Calculated properties

silver indium telluride (AgInTe$_{2}$) in #166, Hg-on-In substitution, 1 out of 7 / LDA / density of electronic states g(E) within roughly 0.4 eV on either side of the Fermi level: 0.493 states/eV per atom
CoNi4Si10 in I4/mmm / PBE / density of electronic states g(E) within roughly 0.4 eV on either side of the Fermi level: 0.251 states/eV per atom
Ge$_{2}$Sn in #164, neutral missing Ge atom (next to 4 Ge), periodic cell with 24 atoms / PBE / density of electronic states g(E) within roughly 0.4 eV on either side of the Fermi level: 0.322 states/eV per atom
HfReSi in #189, Ga-on-Si substitution (9-fold site), doped with 16.7% gallium / PBEsol / density of electronic states g(E) within roughly 0.4 eV on either side of the Fermi level: 0.410 states/eV per atom